Computed values

rev-vdW-DF2 gives orthorhombic germanium monosulfide (remark: without LO-TO splitting) a highest zone-center phonon of 314 cm-1.
PBEsol predicts that trigonal ordered Hg₀.₅Zn₀.₅Se (space group P3m1, trigonal) ([0001] axis strained uniaxially by -2%) (remark: without LO-TO splitting) has a highest zone-center phonon of 213 cm-1.
r2SCAN+D3(BJ)-ATM predicts that cubic K₂TaBiO₆ (space group Fm3̄m, cubic) (remark: without LO-TO splitting) has a highest zone-center phonon of 848 cm-1.
PET-OMat-S (machine-learned potential) gives CdZnW2O8 (space group P2) (remark: without LO-TO splitting) a highest zone-center phonon of 837 cm-1.